- spinel MgIn2O4 (Fd-3m): HSE theoretical largest eigenvalue gap in the neighborhood of the Fermi level 3.538 eV, theoretical energy gap between occupied and unoccupied states 3.538 eV
- orthorhombic MgSiN2 (Pna2_1): HSE06@PBE theoretical largest eigenvalue gap in the neighborhood of the Fermi level 5.699 eV, theoretical energy gap between occupied and unoccupied states 5.699 eV; vs observed: band gap 5.6 eV (X-ray emission and absorption)
- In2Au (Fm-3m): GGA-PBE DOS within ~0.2 eV of EF 0.351 states/eV per atom, average Fermi velocity 11.56 10⁵ m/s
- NaLaHfSnO6 (I-4): SCAN (remark: doubtful) mh* (harmonic average over directions) 1.749 m_e
- CuZrSiAs (P4/nmm), (100) facet, 7.3 Å film: PET-OMat-S (machine-learned potential) surface energy σ 1.5 J/m²
- ordered Sn0.5Ge0.5 (Pmma), (100) facet, 8.6 Å film, hydrogen-capped: GGA-PBEsol theoretical energy band gap 0.6 eV
- Al2Ga (C2/m), (001) facet, 18.8 Å film: PET-OMAD-S (machine-learned potential) surface energy σ 0.8 J/m²
- WTe2 (Pmn21), sheet, 1 layer: GGA-PBE DOS within ~0.2 eV of EF 0.173 states/eV per atom